First-principles data

## SiC (F-43m, no. 216), H interstitial at the perfect screw dislocation, Burgers vector 1/2⟨110⟩, line along ⟨110⟩, core structure: glide set, reconstructed with a double period, one defect per 12.3 Å of line
HSE06 on r2SCAN geometries results
remark: the same calculation in r2SCAN missed its lab check in Si
defect–dislocation interaction energy, attraction counted as positive, Fermi energy 0.49 eV above the valence band edge: 2.07 eV
defect–dislocation interaction energy, attraction counted as positive, Fermi energy 2.23 eV above the valence band edge: 1.91 eV